{"formula": "C6 Zr7", "sg": "R3̄m", "xc": "r²SCAN", "crystallographic density D_x [g/cm3]": 6.44, "decomposition energy (negative if stable) [meV per atom]": 49, "cohesive energy [eV per atom]": 7.52, "density of states at the Fermi energy [per eV per atom]": 0.14}
{"formula": "F30 Na6 Sr1 Th6", "sg": "R3̄", "xc": "r²SCAN+rVV10", "crystallographic density D_x [g/cm3]": 6.03, "decomposition energy (negative if stable) [meV per atom]": 33, "cohesive energy [eV per atom]": 5.69}